Computed values

AsCaNNi2 in Cmcm, #63 / r²SCAN / average volume of calcium atoms by Bader partitioning 11.9 Å3 / average volume of nickel atoms by Bader partitioning 12.1 Å3 / average volume of arsenic atoms by Bader partitioning 19.1 Å3 / average volume of nitrogen atoms by Bader partitioning 13.3 Å3
CuMg5O6 in C2/m, #12 / r²SCAN / average volume of copper atoms by Bader partitioning 9.0 Å3 / average volume of magnesium atoms by Bader partitioning 4.5 Å3 / average volume of oxygen atoms by Bader partitioning 13.5 Å3
AgNiF3 in R-3 / r2SCAN+U / average volume of silver atoms by Bader partitioning 18.8 Å3 / average volume of nickel atoms by Bader partitioning 8.8 Å3 / average volume of fluorine atoms by Bader partitioning 13.1 Å3
CoCu6F12 in P-1, #2 / r2SCAN+U / average volume of copper atoms by Bader partitioning 10.6 Å3 / average volume of cobalt atoms by Bader partitioning 9.0 Å3 / average volume of fluorine atoms by Bader partitioning 12.4 Å3
NbPPd5 in P4/mmm, #123 / r²SCAN / average volume of niobium atoms by Bader partitioning 13.1 Å3 / average volume of palladium atoms by Bader partitioning 16.1 Å3 / average volume of phosphorus atoms by Bader partitioning 13.2 Å3
Fe11LaW in Imm2, #44 / r²SCAN / average volume of lanthanum atoms by Bader partitioning 19.6 Å3 / average volume of tungsten atoms by Bader partitioning 16.9 Å3 / average volume of iron atoms by Bader partitioning 13.0 Å3
Br2Cd2Cl5Cs3 in I4/mmm, #139 / r2SCAN+rVV10 / average volume of cesium atoms by Bader partitioning 37.4 Å3 / average volume of cadmium atoms by Bader partitioning 15.7 Å3 / average volume of bromine atoms by Bader partitioning 43.1 Å3 / average volume of chlorine atoms by Bader partitioning 29.4 Å3
chromium(III) tantalate in P2_1/c, #14 / r2SCAN+U / average volume of chromium atoms by Bader partitioning 7.9 Å3 / average volume of tantalum atoms by Bader partitioning 8.9 Å3 / average volume of oxygen atoms by Bader partitioning 12.2 Å3
O14Pb3PoV2Zn3 in P321, #150 / r²SCAN / average volume of lead atoms by Bader partitioning 23.1 Å3 / average volume of zinc atoms by Bader partitioning 10.2 Å3 / average volume of vanadium atoms by Bader partitioning 7.6 Å3 / average volume of polonium atoms by Bader partitioning 11.7 Å3 / average volume of oxygen atoms by Bader partitioning 15.2 Å3
Cl6MgTiTl in Cc, #9 / r2SCAN+U+rVV10 / average volume of thallium atoms by Bader partitioning 32.8 Å3 / average volume of magnesium atoms by Bader partitioning 5.4 Å3 / average volume of titanium atoms by Bader partitioning 9.6 Å3 / average volume of chlorine atoms by Bader partitioning 31.8 Å3
Cu3Sb2 in Ibam, #72 / r²SCAN / average volume of copper atoms by Bader partitioning 13.7 Å3 / average volume of antimony atoms by Bader partitioning 24.2 Å3
Au6MgZr in C2/m, #12 / r²SCAN / average volume of magnesium atoms by Bader partitioning 5.7 Å3 / average volume of zirconium atoms by Bader partitioning 12.9 Å3 / average volume of gold atoms by Bader partitioning 20.7 Å3